First-principles data

r2SCAN gives Al1 C1 Hf1 Ta1 in P-6m2 a stiffness coefficient c<sub>11</sub> of 344 GPa, a stiffness coefficient c<sub>12</sub> of 88.7 GPa, a stiffness coefficient c<sub>13</sub> of 108 GPa, a stiffness coefficient c<sub>33</sub> of 298 GPa and a stiffness coefficient c<sub>44</sub> of 138 GPa. r2SCAN+rVV10 predicts that Ag1 Ba1 P1 in P6<sub>3</sub>/mmc has a stiffness coefficient c<sub>11</sub> of 126 GPa, a stiffness coefficient c<sub>12</sub> of 38.1 GPa, a stiffness coefficient c<sub>13</sub> of 32.3 GPa, a stiffness coefficient c<sub>33</sub> of 83.6 GPa and a stiffness coefficient c<sub>44</sub> of 34.3 GPa. r2SCAN predicts that Au4 In3 in I4/mmm has a stiffness coefficient c<sub>11</sub> of 52.4 GPa, a stiffness coefficient c<sub>12</sub> of 37.6 GPa, a stiffness coefficient c<sub>13</sub> of 55.3 GPa, a stiffness coefficient c<sub>33</sub> of 233 GPa, a stiffness coefficient c<sub>44</sub> of 0.1 GPa and a stiffness coefficient c<sub>66</sub> of 9.6 GPa. r2SCAN gives Fe1 S14 Si2 Y6 in P3 a stiffness coefficient c<sub>11</sub> of 112 GPa, a stiffness coefficient c<sub>12</sub> of 56.9 GPa, a stiffness coefficient c<sub>13</sub> of 58.7 GPa, a stiffness coefficient c<sub>33</sub> of 80.3 GPa, a stiffness coefficient c<sub>44</sub> of 44.0 GPa and a stiffness coefficient c<sub>14</sub> of -1.1 GPa. r2SCAN predicts that Ba1 Pt1 Zn1 in P6<sub>3</sub>/mmc has a stiffness coefficient c<sub>11</sub> of 100 GPa, a stiffness coefficient c<sub>12</sub> of 63.9 GPa, a stiffness coefficient c<sub>13</sub> of 37.4 GPa, a stiffness coefficient c<sub>33</sub> of 69.2 GPa and a stiffness coefficient c<sub>44</sub> of 24.7 GPa. r2SCAN+U predicts that Ca1 Co2 O8 P2 in C2/c has a stiffness coefficient c<sub>11</sub> of 134 GPa, a stiffness coefficient c<sub>12</sub> of 80.7 GPa, a stiffness coefficient c<sub>13</sub> of 87.3 GPa, a stiffness coefficient c<sub>22</sub> of 133 GPa, a stiffness coefficient c<sub>23</sub> of 53.3 GPa and a stiffness coefficient c<sub>33</sub> of 118 GPa. r2SCAN predicts that Bi6 Mg1 O20 P4 in P-1 has a stiffness coefficient c<sub>44</sub> of 58.6 GPa, a stiffness coefficient c<sub>55</sub> of 42.6 GPa, a stiffness coefficient c<sub>66</sub> of 23.8 GPa, a stiffness coefficient c<sub>14</sub> of 2.3 GPa, a stiffness coefficient c<sub>15</sub> of -10.2 GPa and a stiffness coefficient c<sub>16</sub> of -0.1 GPa. r2SCAN gives La6PtO12 in R-3 a stiffness coefficient c<sub>11</sub> of 193 GPa, a stiffness coefficient c<sub>12</sub> of 98.8 GPa, a stiffness coefficient c<sub>13</sub> of 85.1 GPa, a stiffness coefficient c<sub>33</sub> of 199 GPa, a stiffness coefficient c<sub>44</sub> of 51.7 GPa and a stiffness coefficient c<sub>14</sub> of 1.2 GPa. r2SCAN+U predicts that Ca3 Co2 O6 in C2/c has a stiffness coefficient c<sub>44</sub> of 69.9 GPa, a stiffness coefficient c<sub>55</sub> of 104 GPa, a stiffness coefficient c<sub>66</sub> of 60.5 GPa, a stiffness coefficient c<sub>15</sub> of 31.9 GPa, a stiffness coefficient c<sub>25</sub> of -16.1 GPa and a stiffness coefficient c<sub>35</sub> of -2.2 GPa. r2SCAN gives hexagonal Al<sub>4</sub>SiC<sub>4</sub> a stiffness coefficient c<sub>11</sub> of 382 GPa, a stiffness coefficient c<sub>12</sub> of 120 GPa, a stiffness coefficient c<sub>13</sub> of 53.6 GPa, a stiffness coefficient c<sub>33</sub> of 403 GPa and a stiffness coefficient c<sub>44</sub> of 121 GPa. r2SCAN gives Pd3PtAl3Ge in R3 a stiffness coefficient c<sub>11</sub> of 258 GPa, a stiffness coefficient c<sub>12</sub> of 119 GPa, a stiffness coefficient c<sub>13</sub> of 128 GPa, a stiffness coefficient c<sub>33</sub> of 280 GPa, a stiffness coefficient c<sub>44</sub> of 69.2 GPa and a stiffness coefficient c<sub>14</sub> of 6.4 GPa. r2SCAN+U predicts that Mn3Nb6O11 in P-3m1 has a stiffness coefficient c<sub>11</sub> of 320 GPa, a stiffness coefficient c<sub>12</sub> of 135 GPa, a stiffness coefficient c<sub>13</sub> of 131 GPa, a stiffness coefficient c<sub>33</sub> of 322 GPa, a stiffness coefficient c<sub>44</sub> of 57.1 GPa and a stiffness coefficient c<sub>14</sub> of 2.4 GPa. r2SCAN+rVV10 gives Y4Bi3As in Cmmm a stiffness coefficient c<sub>11</sub> of 117 GPa, a stiffness coefficient c<sub>12</sub> of 19.8 GPa, a stiffness coefficient c<sub>13</sub> of 59.2 GPa, a stiffness coefficient c<sub>22</sub> of 156 GPa, a stiffness coefficient c<sub>23</sub> of 20.1 GPa and a stiffness coefficient c<sub>33</sub> of 115 GPa. r2SCAN gives Au2 In2 Ni1 Pd1 Zr2 in P-4m2 a stiffness coefficient c<sub>11</sub> of 205 GPa, a stiffness coefficient c<sub>12</sub> of 93.6 GPa, a stiffness coefficient c<sub>13</sub> of 139 GPa, a stiffness coefficient c<sub>33</sub> of 156 GPa, a stiffness coefficient c<sub>44</sub> of 49.8 GPa and a stiffness coefficient c<sub>66</sub> of 10.9 GPa. r2SCAN gives Au4 Ga7 Y3 in C2/m a stiffness coefficient c<sub>46</sub> of -8.6 GPa. r2SCAN gives Sc2 Si4 W3 in Pnma a stiffness coefficient c<sub>11</sub> of 355 GPa, a stiffness coefficient c<sub>12</sub> of 93.6 GPa, a stiffness coefficient c<sub>13</sub> of 119 GPa, a stiffness coefficient c<sub>22</sub> of 358 GPa, a stiffness coefficient c<sub>23</sub> of 142 GPa and a stiffness coefficient c<sub>33</sub> of 312 GPa.